Simulation summary

According to r²SCAN+D4, wurtzite MgO (P63mc) has a direction-averaged hole mass m$_{h}$ (harmonic mean) of 1.083 mₑ.
At the PBE level, R-niobium(V) oxide (ε = +2% along [100], all other strain components zero) shows a direction-averaged hole mass m$_{h}$ (harmonic mean) of 1.985 mₑ.